formula	symmetry	functional	result
ScSbTe<sub>3</sub>	Pnma, orthorhombic	r2SCAN+rVV10	mean Bader charge (Sc) 1.68 e; mean Bader charge (Sb) 0.62 e; mean Bader charge (Te) -0.76 e
C6H7BrClN	P-1	r2SCAN+rVV10	electron mass (at 5° from a) 2.7 m_e; electron mass (at 9° from the normal to the ac plane) 4.5 m_e; electron mass (at 12° from the normal to the ab plane) 12 m_e